Calculated properties

Compound, Space group, Case, Method, Remark, Result
TiSi2, -, "slab cut parallel to the (001) plane, approximately 7 Å thick", PBE, -, density of states within about 0.2 eV of the Fermi energy 0.455 states/eV per atom
BaGeF6, R-3m, "(11-20) surface, 11.2 Å film", PBE+D3, -, calculated energy band gap 5.4 eV
HfSnO4, C2/m, "(100) surface, 10.5 Å film", PBE, -, calculated energy band gap 1.6 eV
LaAlH6, R-3m, "(11-20) surface, 16.1 Å film", PBE, -, IP 5.4 eV
BiSb3Se3Te3, No. 8, "neutral antimony vacancy defect (site 3 of 3), supercell size: 30 atoms, reference: pure elements", PET-OMat-S+D3(BJ) (machine-learned potential), -, formation enthalpy 1.6 eV
LiHg3, No. 194, "neutral mercury vacancy defect, simulation box of 24 atoms", PBEsol, doubtful, density of states within about 0.4 eV of the Fermi energy 0.289 states/eV per atom
CoNi2Sn2S2, No. 12, -, SevenNet-l3i5 (machine-learned potential), -, v_t (polycrystal) 1.918 km/s; Debye characteristic temperature from elastic data 252.2 K
Cu2InAl3, Fmm2, "(110) surface, 6.5 Å film", PBEsol, doubtful, density of states within about 0.2 eV of the Fermi energy 0.305 states/eV per atom
ordered Ge0.75Si0.25 (11-20), No. 160, "film thickness: 11.8 Å, termination: H", HSE06@PBE, -, IP 4.7 eV
ordered In0.5Ga0.5S, No. 31, "neutral sulfur vacancy defect (next to 1 Ga and 2 In), simulation box of 32 atoms", PBEsol, -, "avg. 1NN radial relaxation around the defect (+ outward, − inward) -0.335 angstrom; max. displacement of host atoms 0.382 angstrom"
Ga2NAs (11-20), No. 156, film thickness 5.4 Å, PBE, -, IP 5.0 eV
MgScGe2 (010), No. 38, film thickness 8.1 Å, PBEsol, -, density of states within about 0.2 eV of the Fermi energy 0.564 states/eV per atom
Ni3Sn4 (001), No. 12, film thickness 15.3 Å, LDA, doubtful: it includes the strain energy of another functional's geometry, surface energy γ 1.1 J/m2
ordered Cs3OI0.5Cl0.5, No. 187, -, PBE+D3, doubtful, hole effective mass (harmonic mean over directions) 3.500 m₀
fluorite-type PtAl2 (110), No. 225, film thickness 16.8 Å, PBE, -, density of states within about 0.2 eV of the Fermi energy 0.460 states/eV per atom
Sn2SiGe3, P3m1, "(11-20) surface, 6.3 Å film, hydrogen-capped", r2SCAN, -, excess energy per unit surface area vs. the bulk and free H2 molecules 0.284 J/m2